Calculated properties

At the r2SCAN level, Ba₃Mn₄Hg₂As₄ [P3̄m1] shows a magnetization M of 0.00 μ_B/atom.
At the r2SCAN level, magnesium fluorosilicate (MgSiF₆) [P3̄1c] shows a magnetization M of 0.00 μ_B/atom.
At the r2SCAN level, In5Si2 [P3m1] shows a magnetization M of 0.00 μ_B/atom.
According to r2SCAN, In₂RuO₆ [I4̄2m] has a magnetization M of 0.00 μ_B/atom.